Computed values

Hg3ZnTe4 (space group Pm), -3.6% uniaxial strain along [100] | Stillinger-Weber (force field) (remark: without LO-TO splitting) | highest Γ-point phonon frequency: 257 cm⁻¹
ZnCd$_3$S$_4$ (space group #115) | DFT (r2SCAN) (remark: without LO-TO splitting) | highest Γ-point phonon frequency: 305 cm⁻¹
GeC (germanium carbide) (space group #136) | GAM (remark: without LO-TO splitting) | highest Γ-point phonon frequency: 785 cm⁻¹
Sc$_2$SiO$_5$ (scandium oxyorthosilicate) (space group #36) | DFT (r2SCAN) (remark: without LO-TO splitting) | highest Γ-point phonon frequency: 1019 cm⁻¹
SrP$_4$ (space group #14) | PET-MAD-S 1.6 (machine-learned potential) (remark: without LO-TO splitting) | highest Γ-point phonon frequency: 474 cm⁻¹
ZnAu$_2$Pt (space group #123) | hybrid DFT (HSE06) (remark: without LO-TO splitting) | highest Γ-point phonon frequency: 169 cm⁻¹
ZrPtF$_6$ (space group #148) | DFT-PBEsol (remark: without LO-TO splitting) | highest Γ-point phonon frequency: 603 cm⁻¹
Sn$_3$Co$_2$Mn (space group #65), biaxially strained by +2% in the (100) plane | DFT (r2SCAN) (remark: doubtful: the cells may be in different spin or electronic states, so their differences needn't come from the stated change; without LO-TO splitting) | highest Γ-point phonon frequency: 244 cm⁻¹
RhV (space group #65) | PET-OMAD-S (machine-learned potential) (remark: without LO-TO splitting) | highest Γ-point phonon frequency: 302 cm⁻¹
In$_2$BP$_2$Sb (space group #156) | DFT (r2SCAN) (remark: without LO-TO splitting) | highest Γ-point phonon frequency: 526 cm⁻¹
monoclinic Na2ScSbS4 (space group P2/m, monoclinic) | DFT (r2SCAN) (remark: without LO-TO splitting) | highest Γ-point phonon frequency: 300 cm⁻¹
NiSi$_2$ (nickel disilicide) (space group #225), -2.25% equibiaxial strain in (110), other strain components zero | DFT (r2SCAN) (remark: without LO-TO splitting) | highest Γ-point phonon frequency: 375 cm⁻¹
CuNaK$_2$F$_6$ elpasolite | SevenNet-0 (machine-learned potential) (remark: without LO-TO splitting) | highest Γ-point phonon frequency: 459 cm⁻¹
LuLa$_3$O$_6$ (space group #156), +3.6% strain applied along the [0001] axis | r²SCAN+D3(BJ) (remark: without LO-TO splitting) | highest Γ-point phonon frequency: 538 cm⁻¹
GaNaRb$_2$I$_4$ (space group #10), at a pressure of 4 GPa | DFT (r2SCAN) (remark: without LO-TO splitting) | highest Γ-point phonon frequency: 168 cm⁻¹
AlZn$_2$Cu$_4$ (space group #139) | MACE-MPA-0 (machine-learned potential) (remark: without LO-TO splitting) | highest Γ-point phonon frequency: 316 cm⁻¹